We ran r²SCAN+rVV10 on the band of the antisymmetric C-H stretch of CH3 bonded to N (mixed with the symmetric C-H stretch of CH3 bonded to C; 2 modes per cell) at the reacting site before the step O-Hf(NEtMe)(OH)2* + H2O → O-Hf(OH)3* + HNEtMe (earlier: Hf(NEtMe)4 binds at O-H and loses NEtMe as HNEtMe, then H2O replaces the grafted group's NEtMe with OH, releasing HNEtMe (twice)) on α-cristobalite SiO2(101) with 4.9 single silanols per nm² (1.6 nm² cell) and found that its mean length of the stretching bonds is 1.098 Å, its Cartesian force constant between the bond's two atoms (along the bond) is 28.4 eV/Å² and its share of the named motion in the band is 78 %.

We ran PBEsol on the band of the Hf-N stretch of NH bonded to Hf and N (mixed with the rock of NH2 bonded to Hf and Si; one mode per cell) at the reacting site after the step N-HfCl3* + N2H4 → N-HfCl2(NHNH2)* + HCl (earlier: HfCl4 binds at N-H and loses Cl as HCl) on β-Si3N4(0001) with 6.0 NH2 and 6.0 NH per nm² (1.5 nm² cell) (remark: the product may have lower forms) and found that its mean length of the stretching bonds is 2.143 Å.

We ran r²SCAN+rVV10 on the band of the W-F stretch of F bonded to W (one mode per cell) at the reacting site after the step WF6 → WF5* + F* on Ru(0001), with a quarter layer of O in hcp hollows (2×2) (cell covering 1.0 square nanometres) (remark: the product may have lower forms) and found that its mean length of the stretching bonds is 1.873 Å and its Cartesian force constant between the bond's two atoms (along the bond) is 23.6 eV/Å².